compound, symmetry, method, bulk modulus K [GPa]
CsCdInCl₆, P312, PET-MAD-S 1.6+D3(BJ) (machine-learned potential), 19